First-principles data

crystal; space group; case; functional; remark; calculated largest energy gap near the Fermi level [eV]
Sr4N2HBr; R-3m; C_N, 1 in 8; HSE06; doubtful; 1.311